Simulation summary

Calculations on a Bi atom occupying a Se lattice site in a sheet of TaSe2 (1 in 24) with GGA-PBE (remark: doubtful) yield a work function of 5.30 eV.
With HSE06@PBE, we obtain for cubic LiF [Fm-3m] a calculated band gap of 11.53 eV. As measured, it has a band gap of 14.2 eV.